{"compound": "initially bare β-Si3N4(10-10), after replacing 3.0 N per nm² by 3 Br each", "system": "1.32 nm² cell", "method": "RPBE//r2SCAN+rVV10", "remark": "a rebuilt layer, which a real surface needn't reach; this coverage is unstable against its neighbours, or a lower structure was missed", "vacuum-level shift ΔE_vac from the unmodified surface, with the slab-interior potential as reference [eV]": -0.19}
{"compound": "GaN(10-10) with F singly capping each top Ga and H singly capping each top N, after replacing 4.1 N per nm² with 3 F each", "system": "periodic surface cell, 0.99 nm² in area", "method": "HSE06//r2SCAN+rVV10", "vacuum-level shift ΔE_vac from the unmodified surface, with the slab-interior potential as reference [eV]": 1.32}
{"compound": "diamond(111), with one H on each top C atom, after replacing 9.1 H per nm² by F", "system": "periodic surface cell, 0.88 nm² in area", "method": "RPBE//r2SCAN+rVV10", "remark": "r2SCAN+rVV10 missed its lab check on level shifts", "vacuum-level shift ΔE_vac from the unmodified surface, with the slab-interior potential as reference [eV]": 2.49}
{"compound": "a rearranged form of hydroxylated hexagonal La2O3(0001), with OH, after replacing 5.0 OH per nm² by Br", "system": "1.20 nm² cell", "method": "r2SCAN+rVV10", "remark": "a rebuilt layer, which a real surface needn't reach", "vacuum-level shift ΔE_vac from the unmodified surface, with the slab-interior potential as reference [eV]": 2.44}